1. wurtzite GaN, Ni(i) center, charge +2, spin 1, about C3v symmetry, nucleus: Ga with 4 N at 1.84 to 2.06 Å and 1 Ni at 2.29 Å, 2.29 Å from the atom with the most spin, mean of 3 alike: HSE06 (remark: the isotropic part lacks core polarization) ⁶⁹Ga isotropic hyperfine coupling -18.7 MHz, ⁶⁹Ga anisotropic hyperfine parameter b (A∥ = a + 2b) 0.68 MHz
2. monoclinic Ga2O3, Mg(Ga)-H(i) complex, charge +1, spin 1/2, on the Ga site with 6 O at a mean 2.00 Å, about C1 symmetry, nucleus: Ga with 4 O at 1.80 to 1.92 Å, 1.92 Å from the atom with the most spin: DD-PBE0 on HSE06 geometries (remark: the isotropic part lacks core polarization) ⁶⁹Ga isotropic hyperfine coupling -75.7 MHz, ⁶⁹Ga anisotropic hyperfine parameter b (A∥ = a + 2b) 2.21 MHz
3. InGaZnO4 (space group P2/m), V(In)-V(O) complex, Ga and Zn ordered in rows, charge 0, spin 1/2, on the In site with 6 O at a mean 2.19 Å and the O site with 3 In and 1 Zn at a mean 2.12 Å, about Cs symmetry, nucleus: Ga with 5 O at 1.87 to 2.16 Å, 3.71 Å from the atom with the most spin, mean of 2 alike: PBEsol on HSE06 geometries (remark: the isotropic part lacks core polarization) ⁶⁹Ga isotropic hyperfine coupling -8.83 MHz, ⁶⁹Ga anisotropic hyperfine parameter b (A∥ = a + 2b) 0.22 MHz